{"compound": "Ca8IrSn2", "space_group": "C2/m", "method": "r²SCAN", "interband ε2 (3 eV)": 9.5, "interband ε2 (5 eV)": 4.1}
{"compound": "Sr3Ca4Au4", "space_group": "Immm", "method": "r²SCAN", "interband ε2 (0.5 eV)": 36, "interband ε2 (0.75 eV)": 37, "interband ε2 (1 eV)": 27, "interband ε2 (1.25 eV)": 24, "interband ε2 (1.5 eV)": 21, "interband ε2 (2 eV)": 9.3}